r²SCAN run on C1 Mn1 Sc1 (C2/m) finished: shortest Mn–C bond length = 1.96 Å, shortest Sc–C bond length = 2.45 Å